r2SCAN+rVV10 on rev-vdW-DF2 geometries gives an ordered monolayer of the alkyne C12H5F17 (R-C≡CH → RCC* + ½ H2, R = 1H,1H,2H,2H-perfluorodecyl) on (111) face of bare aluminum (molecules packed at 2.42 per nm², 1 to a cell) (remark: not checked against measurements; a thicker slab binds a little more weakly) a grafting energy per molecule from the vapour onto the ungrafted surface (favourable when negative) of -1.34 eV.